According to r2SCAN, YGe<sub>2</sub> [#191] has a formation energy of -0.53 eV per atom.
According to LDA, In<sub>3</sub>BN<sub>3</sub>Sb [#156] (remark: doubtful: it includes the strain energy of another functional's geometry) has a formation energy of 0.07 eV per atom.